Computed values

1. LaTiGe3(10-11) (P63/mmc, no. 194), top layer half a layer of Ge, then Ge: r2SCAN electron work function 4.20 eV
2. Ga1.875Y0.125Se3 (Cc, no. 9), random solid solution: r2SCAN formation energy per atom -0.76 eV/atom
3. Y2Cr2Si2C(001) (C2/m, no. 12), top layer Si, then Y: r2SCAN electron work function 3.47 eV
4. ordered La3IrTe1.5Se0.5(001) (C2/m, no. 12), top layer La, then Te and, on the other side, top layer Se, then La: r2SCAN+rVV10 mean surface energy γ 1.01 J/m^2, isotropic part of the mean tensile surface stress 0.3 N/m
5. Nb3Cr3C (Fd-3m), (110) surface, ending in 2 Nb over CrC: r2SCAN electron work function 3.81 eV
6. rhombohedral AgBiSe2 (R-3m, no. 166), small electron polaron: r2SCAN (remark: no self-trapped carrier was found) trapping energy 0.00 eV
7. Hg2BeTe3(010) (Cmc21, no. 36), top layer Te, then Be: r2SCAN+rVV10 displacement of surface tellurium atoms away from the middle of the slab 0.11 Å
8. double perovskite Ba2ScTaO6 (Fm-3m, no. 225), small electron polaron: r2SCAN (remark: no self-trapped carrier was found) trapping energy 0.00 eV
9. Ba2BN2F (Pnma), B vacancy: r2SCAN with HSE06 band edges E(-/0) - E_VBM 2.58 eV, E_CBM - E(-/0) 1.11 eV, E(2-/-) - E_VBM 3.55 eV, E_CBM - E(2-/-) 0.14 eV, E(3-/2-) - E_VBM 3.59 eV, E_CBM - E(3-/2-) 0.10 eV
10. NbS2F2(10-2) (P-1, no. 2), top layer half a layer of S, then half a layer of S and F: r2SCAN+rVV10 surface energy σ 0.32 J/m^2
11. In4Sn3O12 (P1), Sb on Sn's site, site 1a at 0.4 0.69 0.86: r2SCAN with HSE06 band edges (remark: further charges may be stable; Its formation energy is below zero at every Fermi level, so either the crystal takes up this defect in bulk, or a competing phase that would limit it isn't listed) E(0/+) - E_VBM 2.74 eV, E_CBM - E(0/+) 0.01 eV
12. monoclinic HfO2 (P21/c, no. 14), hydrogen atom occupying an oxygen lattice site (HO), on the 4e position, fractional coordinates 0.43, 0.17, 0.66: r2SCAN with HSE06 band edges emission bandwidth at room temperature for hole capture by a center of charge 0 0.61 eV